DFT-HSE06 predicts that a neutral Pd interstitial in IrPd3Ni4Si8 (Cm) (32-atom cell, from the pure elements) (remark: doubtful: it includes the strain energy of another functional's geometry) has a formation enthalpy of -0.18 eV. DFT-r2SCAN predicts that neutral Ni on the Co site (next to 6 Co, 1 Mo, 2 Ni and 3 Ti) in Ti2MoCo6Ni3 (R3m, No. 160) (36-atom cell, from the pure elements) (remark: doubtful: it includes the strain energy of another functional's geometry) has a formation enthalpy of -1.56 eV. MS0 gives neutral Hg on the Se site in Cd3HgS3Se (Amm2, No. 38) (32-atom cell, from the pure elements) (remark: doubtful: it includes the strain energy of another functional's geometry) a formation enthalpy of 3.65 eV. MACE-MPA-0 (machine-learned potential) gives a neutral vacant Mn site in Li2MnZrSe4 (P2/m, No. 10) (32-atom cell, from the pure elements) (remark: not the ground state) a formation enthalpy of 0.77 eV.